First-principles data

Task: estimate the RPBE//rev-vdW-DF2 result for NiCl2* → NiCl* + Cl* on Si-terminated NiSi2(111) with 8.7 Cl nm⁻² preadsorbed (A = 1.15 nm²) (remark: the surface itself rearranges; the layer rearranges into a higher form than its reference, and a lower one may exist; the saddle has no imaginary mode on a rigid slab).
Answer: ETS − E(separately adsorbed products) 0.99 eV

Q: What does r2SCAN+rVV10//rev-vdW-DF2 give for cleavage of ZrHF3* into ZrF3* + H* on a D0₂₃ ZrAl3(110) slab terminated by Al (remark: this method puts whole depositions too far uphill)?
A: The reaction energy at infinite separation of the adsorbed species is 0.57 eV.

Q: What does DLPNO-CCSD(T)/CBS//B3LYP-D4 plus ωB97M-V/SMD solvation with no outer waters and a literature proton hydration energy give for H⁺ release from aqueous [Cd(C6H5O2)(H2O)4]⁺ with elimination of H2O to form dissolved [Cd(C6H4O2)(H2O)3] (ligand, in any protonation state: catecholate) (remark: the same calculation in ωB97M-V/SMD missed its lab check; the method's mean absolute error on like measurements is 4.4 log units)?
A: The pK_a at 25 °C is 8.2.

Q: What does transition-state theory on ωB97M-V//r2SCAN+rVV10 give for the reaction O-H* + CoCp(CO)2 → O-Co(CO)2* + CpH (first ligand exchange) on alpha-cristobalite SiO2 (101) surface, single silanol coverage 4.9 /nm² (surface supercell of 1.63 nm²) (remark: r2SCAN+rVV10 missed its lab check on barriers; a spin crossing wasn't calculated)?
A: The log10 of the rate coefficient in s⁻¹ for crossing the barrier out of the adsorbed state at 100 °C is -11.3, the log10 of the rate coefficient in s⁻¹ for crossing the barrier out of the adsorbed state at 200 °C is -6.3, the log10 of the rate coefficient in s⁻¹ for crossing the barrier out of the adsorbed state at 300 °C is -3.1 and the log10 of the rate coefficient in s⁻¹ for crossing the barrier out of the adsorbed state at 400 °C is -0.8.

Task: estimate the LAK on r2SCAN geometries result for an O atom (bonded to 3 In; 3.80 Å from the defect) at interstitial H (charge +1; as a hydroxyl; nearest metals Ga at 2.4 Å, In at 2.6 Å, In at 2.8 Å, In at 2.9 Å and Zn at 3.2 Å) in amorphous 10:1:1 indium-gallium-zinc oxide (remark: such values missed their lab check; a learned potential made the glass; includes a lasting rearrangement of the glass).
Answer: nuclear quadrupole coupling constant C_Q of ¹⁷O 3.27 MHz

Task: estimate the PBE0-D3(BJ)/SMD//B3LYP-D4 result for the attack of the HO2⁻ anion on the Si-N bond of the silicon nitride model cluster Si(NH2)F2-NHSiH3 in aqueous solution, cleaving it with the O-O bond of the anion preserved (microsolvated by 3 extra waters, 1 mol/L etchant, associative route) (remark: this method missed its lab check).
Answer: Gibbs free energy of the third intermediate (adduct) relative to the separated reactants at 25 °C -35.4 kJ mol⁻¹, Gibbs free energy of the fourth transition state (H transfer) relative to the separated reactants at 25 °C -22.8 kJ mol⁻¹, ΔG for forming the fourth intermediate, an adduct, from the isolated reactants at 25 °C -28.6 kJ mol⁻¹, free-energy difference at 25 °C (fifth transition state, with Si–N cleavage, minus separated reactants) -3.0 kJ mol⁻¹ and free energy of the product complex with respect to the isolated reactants at 25 °C -44.9 kJ mol⁻¹

Task: estimate the r2SCAN meta-GGA result for a free-standing 2.29 nm diameter [110] nanowire of Ag (Fm-3m) (69 atoms per repeat, 300 K, current along the wire) (remark: not checked against measurements).
Answer: conductance in the ballistic limit 45.0 G₀, conductance per unit cross-section in the ballistic limit 0.847 ×10¹⁵ S/m², ballistic conductance per unit area relative to bulk 0.934 and ratio of electrical conductivity to that of the bulk for a common constant relaxation time 0.834

Q: What does RPBE//r2SCAN+rVV10 give for the ligand transfer F* + AlCl(CH3)2 → CH3* + AlFCl(CH3), which hands CH3 to a top Sc atom (originally bonded to 6 F) on ScF3(100) (6-fold coordinated site) (cell area 1.62 nm²) (remark: r2SCAN+rVV10 missed its lab check on barriers; a higher saddle may lie on the way)?
A: The ETS − EIS is 0.59 eV, the saddle-point energy relative to the separated reactants is -0.29 eV and the energy barrier of the back reaction from the adsorbed products is 0.39 eV.

Task: estimate the LAK on r2SCAN geometries result for an O atom (neighbours Zn at 1.91 Å (which has 4 O), Zn at 2.00 Å (4 O), In at 2.15 Å (5 O), In at 2.27 Å (4 O); 2.49 Å from the defect) at an O vacancy with one H 3.9 Å away (charge 0; as H on metal; the missing O was bonded to 1 In and 3 Zn; the metals nearest to the vacant site are In at 1.9 Å, Zn at 1.9 Å, In at 2.4 Å, In at 2.6 Å and Zn at 3.2 Å) in amorphous indium zinc oxide with an atomic In:Zn ratio of 1:2 (remark: a learned potential made the glass; it may ionize in a larger cell; this form is never the stable one in HSE06).
Answer: s-orbital spin population in the atom's PAW sphere 0.007 electrons and spin-up minus spin-down p occupancy of the atom's PAW sphere 0.070 electrons

Task: estimate the harmonic transition-state theory on rev-vdW-DF2 result for the fragmentation of surface-bound SiH3SiH2SiH2 into SiH3SiH2 and SiH2 adsorbates on NiSi(010) (Ni and Si in the terminating layer, unit cell edges b < a < c) (remark: this method missed its lab check on barriers; the barrier may be far too high, as the path may not begin at the reactant's lowest pose).
Answer: log10 of the site-normalized backward rate constant in s⁻¹ at unit coverages, 300 °C 1.6

Q: What does BEEF-vdW on rescaled rev-vdW-DF2 geometries give for substitutional H on one Si site 0.4 Å below the Si-terminated TaSi2(10-12) surface (vacancy formation included, H at the side of the vacancy) (remark: the same calculation in rev-vdW-DF2 missed its lab check on pure metals)?
A: The ΔE_sub for H replacing Si, gas-phase ½ H2 and solid Si references is 0.46 eV and the segregation energy relative to the equivalent site 4.2 Å below the surface (negative if this site is favored) is -2.14 eV.

Task: estimate the optB88-vdW//rev-vdW-DF2 result for the reaction Cu(Cp)* → Cu* + (Cp)* on Al/Cu-terminated θ-CuAl2(101) (remark: the same calculation in rev-vdW-DF2 missed its lab check; the saddle has no imaginary mode on a rigid slab; the surface itself rearranges).
Answer: ETS − EIS, with the adsorbed reactant as initial state 0.19 eV

Task: estimate the transition-state theory on ωB97M-V//r2SCAN+rVV10 result for the reaction O-H* + Si2Cl6 → O-Si(SiCl3)Cl2* + HCl (first ligand exchange; SiCl3 = trichlorosilyl) on hydroxylated rutile SnO2(110), with 4.7 terminal OH and 4.7 bridging OH per nm² (1.29 nm² cell) (remark: r2SCAN+rVV10 missed its lab check on barriers; a barrierless path may exist; sensitive to the slab's thickness).
Answer: log10 of the rate coefficient in s⁻¹ for crossing the barrier out of the adsorbed state at 300 °C 8.9 and log10 of the rate coefficient in s⁻¹ for crossing the barrier out of the adsorbed state at 400 °C 9.3

Task: estimate the HSE06//r2SCAN+rVV10 result for the reaction HF(g) → HF(surface, split or whole) on monoclinic HfO2(001) surface, aminated to give 3.8 bridging NH2 and 3.8 bridging OH per nm², onto which 5.7 HF per nm² have been adsorbed (cell area 1.05 nm²) (remark: not checked against measurements; a rebuilt layer, which a real surface needn't reach; the starting surface has a lower form).
Answer: average reaction energy from zero to this coverage -1.67 eV and mean energy change of the reaction on going from 3.8 nm⁻² to this coverage -0.97 eV

Q: What does LAK on r2SCAN geometries give for a Zn atom (bonded to 4 O; 3.34 Å from the defect) at an O vacancy holding one H (charge +1; as H on metal; the missing O was bonded to 2 Ga and 1 Zn; nearest metals Ga at 1.7 Å, Zn at 2.0 Å, Ga at 2.9 Å, Zn at 3.1 Å and Ga at 3.4 Å) in amorphous gallium zinc oxide with an atomic Ga:Zn ratio of 1:5 (remark: such values missed their lab check; a learned potential made the glass)?
A: The C_Q(⁶⁷Zn) is -19.5 MHz.

Q: What does rev-vdW-DF2//r2SCAN+rVV10 give for Si2Cl6* on bixbyite Y2O3(111) fluorinated with 3.1 bridging F per nm² (coverage 0.52 per nm², reacted: split into Si2Cl5 (on O and Y) and Cl (on Y), 1 Si-Cl bond opened) (remark: not checked against measurements; other products may be lower)?
A: The adsorption energy with surface reaction, referenced to the gas-phase molecule (exothermic negative) is -4.02 eV.